{"compound": "cubic ordered Mg0.25Zn0.75Se", "space_group": "P-43m", "method": "r2SCAN meta-GGA", "mode-averaged longitudinal polar-optical phonon energy [meV]": 32, "optical dielectric constant entering the Fröhlich polaron model": 5.78, "zero-frequency permittivity ε(0) used in polaron modelling": 8.8}